4H-SiC, Pb-on-C substitution, 4H polytype, hexagonal (h) C site, neutral, 1e20 defects/cm³, averaged over directions
functional: PBEsol (partly with r²SCAN force constants) + T-matrix and Boltzmann transport
remark: the same calculation in r2SCAN missed its lab check; from a small supercell, whose images affect the defect strongly
lattice thermal conductivity at 300 K (with only the defect's mass change): 122 W/(m K)
lattice thermal conductivity at 300 K (with only the defect's force-constant change): 252 W/(m K)